We ran r²SCAN on EuBO3 (space group P21/c) and found that its mean specific surface energy of the Wulff polyhedron is 0.69 J/m², its area fraction of the dominant facet family in the Wulff shape is 60 %, its equilibrium morphology flatness is 1.37, its elongation ratio of the Wulff shape is 1.12, its sphericity of the Wulff shape is 0.80 and its nanoparticle formation energy (size 5 nm) is -2.909 eV atom⁻¹.